Computed values

[vdW-DF2] Zr(NMe2)4 adsorbed on bare W(110), molecular adsorbate, areal density 0.88 nm⁻² (remark: at best metastable, as a reacted form is lower in r2SCAN+rVV10): shortest N(adsorbate)-W(surface) bond length = 2.42 angstrom
[PBEsol (partly with r²SCAN force constants) + T-matrix and Boltzmann transport] 3C-silicon carbide (F-43m, no. 216), iron-on-silicon substitution, q = -1, S = 5/2, without phonon–carrier scattering, n_def = 1×10²⁰ cm⁻³ (remark: the same calculation in r2SCAN missed its lab check on dopants that give free carriers; the defect's scattering is probably a little low; leaves out scattering by the defect's spin or reorientation): average inverse phonon lifetime due to defects at 2 THz = 0.17 ns⁻¹, average inverse phonon lifetime due to defects at 3 THz = 1.2 ns⁻¹, average inverse phonon lifetime due to defects at 4 THz = 6.6 ns⁻¹, average inverse phonon lifetime due to defects at 6 THz = 230 ns⁻¹, average inverse phonon lifetime due to defects at 8 THz = 100 ns⁻¹, average inverse phonon lifetime due to defects at 12 THz = 89 ns⁻¹
[RPBE on rescaled rev-vdW-DF2 geometries] Mo substituting for one Al atom in the outermost atomic layer of Al-terminated Al3Ta(110) (remark: the same calculation in rev-vdW-DF2 missed its lab check on pure metals): formation energy of substitutional Mo on the Al site (referenced to the elemental solids) = 1.95 eV, segregation energy relative to the equivalent site 5.3 Å below the surface (negative if this site is favored) = 0.44 eV
[rev-vdW-DF2] splitting of Rh(CH2CHCH2)2* into Rh(CH2CHCH2)* + CH2CHCH2* on the mixed aluminum/rhodium-terminated RhAl(110) surface: Rh-C separation at the saddle point for the dissociating bond = 3.97 angstrom, magnitude of the imaginary frequency at the transition state in the rigid-slab approximation = 23 cm^-1, net atomic Bader charges summed over the adsorbate in the transition state = -1.46 e, zero-point energy correction to the forward activation energy = -0.01 eV
[r²SCAN-D4//PBE0-D3(BJ)] gas-phase reaction InH2(OH) → InH(OH) + H (remark: not checked against measurements): bond dissociation enthalpy (BDE) at 298 K = 277.6 kJ/mol
[r²SCAN] tetragonal zirconia, copper-on-zirconium substitution (remark: the spin is unsure): number of singly occupied orbitals in the +6 charge state = 1, number of singly occupied orbitals in the +5 charge state = 0.0, number of singly occupied orbitals in the -2 charge state = 1, number of singly occupied orbitals in the -3 charge state = 0.0
[rev-vdW-DF2//PBE0-D3(BJ)] gas-phase reaction CuI → Cu + I (remark: not checked against measurements): heat of reaction, ΔH, at 298 K = 265.8 kJ/mol
[binary-encounter-Bethe (BEB) theory on Hartree-Fock orbitals with an ωB97M-V threshold] gaseous Zn(NCO)2, name: bis(isocyanato)zinc (remark: not checked against measurements): maximum of the total ionization cross section σ_ion(E) for electron collisions = 10.5 Å², incident electron energy at maximum ionization cross section = 98 eV